DFT results

With r2SCAN, we obtain for KTl2AgH4 (Imm2, No. 44) a cell volume per atom of 19 Å3/atom.
Calculations on Cu(Sc) (q = 0) in Sc2ZrCoCu2Al3 (Amm2, No. 38) (supercell of 36 atoms) with r2SCAN yield a density of states within about 0.4 eV of the Fermi energy of 0.737 states/eV per atom.
Calculations on Pb(As) in Zr4C2SbAs (P-6m2, No. 187) (on 1 of 4 sublattice sites) with optB88-vdW yield a density of states within about 0.4 eV of the Fermi energy of 0.479 states/eV per atom.
Calculations on In substituting for Po in PoSe3 (Im-3m) (1 in 16) with r2SCAN (remark: doubtful: the cells may differ in a second way, such as a distortion that only some of them made, so their differences needn't come from the stated change) yield a lattice parameter a of 5.930 Å, a ⟨d⟩ from the doped site to its 6 NNs of 2.796 Å and a change in cell volume per atom of 0.680 %.
With HSE06, we obtain for a two-dimensional structure of CoCl3 (C2/m, No. 12) (1-layer-thick film) a calculated minimum direct energy gap of 3.571 eV and a hole effective mass (harmonic mean over directions) of 1.414 mₑ.
With SevenNet-l3i5 (machine-learned potential), we obtain for Eu2Co3RuSi4 (C222, No. 21) a vt (polycrystal) of 2.743 km/s and a Debye temperature derived from elastic moduli of 361.0 K.
Calculations on a neutral As vacancy in GaBAs2 (I-42d) (64-atom cell, from the pure elements) with r2SCAN+D3(BJ)-ATM yield an E_f of 3.8 eV.
Calculations on Sr2Pd3InGe4 (C222, No. 21) with MS0 yield a density of states within about 0.4 eV of the Fermi energy of 0.412 states/eV per atom.
Calculations on a (110)-oriented film of Zr3Ti2Zn (t ≈ 9 Å, outermost Ti atoms replaced with Mn) with HSE12s yield a workfunction of 3.5 eV.
Calculations on Ge substituting for Al in VAl12 (Im-3) (1 in 24) with LDA (remark: doubtful: it includes the strain energy of another functional's geometry) yield a ΔE_sub of 0.0 eV.
With r2SCAN, we obtain for Mo2PtAl9 (R3, No. 146) a lattice parameter a of 4.918 Å and a lattice constant c of 26.00 Å.
With PBEsol, we obtain for Zn(Mg) (q = 0) in MgLaZn2In (I-4m2, No. 119) (supercell of 25 atoms) a density of states within about 0.4 eV of the Fermi energy of 0.556 states/eV per atom.